Simulation summary

formula  symmetry  theory  result
Pd₃Sr₂Ge  R3̄m, No. 166  r2SCAN  palladium 4d occupation number per atom 9.5; palladium 4d band centre (filled states only, Fermi level at zero) -3.22 eV; germanium 4s occupation number per atom 1.5; germanium 4s band centre (filled states only, Fermi level at zero) -8.97 eV; germanium 4p occupation number per atom 3.4; germanium 4p band centre (filled states only, Fermi level at zero) -2.98 eV
AlV₇  Cmmm, No. 65  r2SCAN  vanadium 3d occupation number per atom 4.0; vanadium 3d band centre (filled states only, Fermi level at zero) -1.39 eV; aluminum 3p occupation number per atom 2.7; aluminum 3p band centre (filled states only, Fermi level at zero) -2.69 eV
HoRuGa3  Pm-3m  r2SCAN  holmium 5d occupation number per atom 2.4; holmium 5d band centre (filled states only, Fermi level at zero) -2.77 eV; ruthenium 4d occupation number per atom 7.4; ruthenium 4d band centre (filled states only, Fermi level at zero) -2.12 eV; gallium 4s occupation number per atom 1.0; gallium 4s band centre (filled states only, Fermi level at zero) -6.68 eV
EuAt₂·2H₂O  C2/c, No. 15  r2SCAN  hydrogen 1s occupation number per atom 0.4; DOS-weighted average of E − E_VBM over occupied H 1s states -10.58 eV; astatine 6p occupation number per atom 5.4; DOS-weighted average of E − E_VBM over occupied At 6p states -3.13 eV
Mo₃VNb₂  P4/mmm, No. 123  r2SCAN  niobium 4d occupation number per atom 4.2; niobium 4d band centre (filled states only, Fermi level at zero) -2.16 eV; vanadium 3d occupation number per atom 3.8; vanadium 3d band centre (filled states only, Fermi level at zero) -1.52 eV; molybdenum 4d occupation number per atom 5.3; molybdenum 4d band centre (filled states only, Fermi level at zero) -2.04 eV
Pt₄Ba₂GeAs₃  P4̄m2, No. 115  r2SCAN  barium 5p occupation number per atom 6.0; barium 5p band centre (filled states only, Fermi level at zero) -13.16 eV; platinum 5d occupation number per atom 9.1; platinum 5d band centre (filled states only, Fermi level at zero) -3.47 eV; germanium 4s occupation number per atom 1.6; germanium 4s band centre (filled states only, Fermi level at zero) -8.57 eV
YAg₂LiBr₆  R3̄, No. 148  r2SCAN+rVV10  silver 4d occupation number per atom 9.9; DOS-weighted average of E − E_VBM over occupied Ag 4d states -1.92 eV; yttrium 4d occupation number per atom 1.6; bromine 4p occupation number per atom 5.5; DOS-weighted average of E − E_VBM over occupied Br 4p states -2.28 eV
Pt₁₅Pd₄Rh  P4/mmm, No. 123  r2SCAN  rhodium 4d occupation number per atom 8.1; rhodium 4d band centre (filled states only, Fermi level at zero) -2.78 eV; palladium 4d occupation number per atom 9.2; palladium 4d band centre (filled states only, Fermi level at zero) -2.87 eV; platinum 5d occupation number per atom 8.9; platinum 5d band centre (filled states only, Fermi level at zero) -3.36 eV
AgBiO₅As  C2/c, No. 15  r2SCAN  silver 4d occupation number per atom 9.9; silver 4d band centre (filled states only, Fermi level at zero) -1.59 eV; bismuth 6s occupation number per atom 1.5; bismuth 6s band centre (filled states only, Fermi level at zero) -8.74 eV; bismuth 6p occupation number per atom 1.2; bismuth 6p band centre (filled states only, Fermi level at zero) -5.23 eV
GaAuCu  I4mm, No. 107  r2SCAN  gallium 4p occupation number per atom 2.5; gallium 4p band centre (filled states only, Fermi level at zero) -4.27 eV
NpRb₄F₁₀  I4/m, No. 87  r2SCAN+U  fluorine 2p occupation number per atom 5.5; fluorine 2p band centre (filled states only, Fermi level at zero) -2.61 eV
Ga₄Ru₅Sc  P4/mmm, No. 123  r2SCAN  scandium 3d occupation number per atom 1.8; scandium 3d band centre (filled states only, Fermi level at zero) -1.89 eV; ruthenium 4d occupation number per atom 7.5; ruthenium 4d band centre (filled states only, Fermi level at zero) -1.97 eV; gallium 4s occupation number per atom 1.0; gallium 4s band centre (filled states only, Fermi level at zero) -7.34 eV
Sc₆As₂Te₃S  C2/m, No. 12  r2SCAN  tellurium 5s occupation number per atom 1.7; tellurium 5s band centre (filled states only, Fermi level at zero) -12.39 eV; tellurium 5p occupation number per atom 4.7; tellurium 5p band centre (filled states only, Fermi level at zero) -3.99 eV; sulfur 3p occupation number per atom 4.7; sulfur 3p band centre (filled states only, Fermi level at zero) -5.68 eV
Ni14IrGe  Amm2  r2SCAN  nickel 3d occupation number per atom 8.8; nickel 3d band centre (filled states only, Fermi level at zero) -2.27 eV; iridium 5d occupation number per atom 8.1; iridium 5d band centre (filled states only, Fermi level at zero) -3.74 eV; germanium 4s occupation number per atom 1.5; germanium 4s band centre (filled states only, Fermi level at zero) -10.28 eV
PaRb₂Br₄Cl₂  C2/m, No. 12  r2SCAN+rVV10  rubidium 4p occupation number per atom 6.0; DOS-weighted average of E − E_VBM over occupied Rb 4p states -11.58 eV; protactinium 6d occupation number per atom 2.3; protactinium 5f occupation number per atom 1.8; DOS-weighted average of E − E_VBM over occupied Pa 5f states -1.44 eV; bromine 4p occupation number per atom 5.4
CaLaAl3O7  P21  r2SCAN  oxygen 2p occupation number per atom 5.2; DOS-weighted average of E − E_VBM over occupied O 2p states -1.77 eV
InMgLiBr₆  P3̄1c, No. 163  r2SCAN+rVV10  indium 5s occupation number per atom 0.9; DOS-weighted average of E − E_VBM over occupied In 5s states -5.79 eV; indium 5p occupation number per atom 1.5; bromine 4p occupation number per atom 5.5; DOS-weighted average of E − E_VBM over occupied Br 4p states -1.55 eV
C8H18N4O5  C2  r2SCAN+rVV10  nitrogen 2p occupation number per atom 3.6; DOS-weighted average of E − E_VBM over occupied N 2p states -6.16 eV
Sc3Ti2TaN6  C2/m  r2SCAN  nitrogen 2p occupation number per atom 4.2; nitrogen 2p band centre (filled states only, Fermi level at zero) -5.09 eV
C₉H₁₈N₂O₃S  P1̄, No. 2  r2SCAN+rVV10  nitrogen 2p occupation number per atom 3.0; DOS-weighted average of E − E_VBM over occupied N 2p states -5.82 eV; sulfur 3p occupation number per atom 1.3; DOS-weighted average of E − E_VBM over occupied S 3p states -5.64 eV
Ga₄InMg  Immm, No. 71  r2SCAN  indium 5s occupation number per atom 1.3; indium 5s band centre (filled states only, Fermi level at zero) -4.23 eV; indium 5p occupation number per atom 1.4; indium 5p band centre (filled states only, Fermi level at zero) -4.44 eV; gallium 4s occupation number per atom 1.2; gallium 4s band centre (filled states only, Fermi level at zero) -6.24 eV
RhY₄  I4₁/amd, No. 141  r2SCAN  yttrium 4d occupation number per atom 2.0; yttrium 4d band centre (filled states only, Fermi level at zero) -1.41 eV; rhodium 4d occupation number per atom 8.4; rhodium 4d band centre (filled states only, Fermi level at zero) -3.06 eV
RhIrGe2  P21/m  r2SCAN  germanium 4p occupation number per atom 2.6; germanium 4p band centre (filled states only, Fermi level at zero) -3.98 eV
BaTiP₂O₈  P3̄m1, No. 164  r2SCAN  barium 5p occupation number per atom 6.0; DOS-weighted average of E − E_VBM over occupied Ba 5p states -10.23 eV; titanium 3d occupation number per atom 1.9; DOS-weighted average of E − E_VBM over occupied Ti 3d states -4.21 eV; phosphorus 3p occupation number per atom 1.0; DOS-weighted average of E − E_VBM over occupied P 3p states -4.95 eV